Co substituting for Ru at the Σ7 (321)[-111] symmetric tilt grain boundary in CsCl-type RuAl, 1.0 solute atoms per nm² by RPBE (remark: not checked against measurements) → segregation energy from the same sort of site in bulk RuAl (negative if bound) (most stable site) -0.30 eV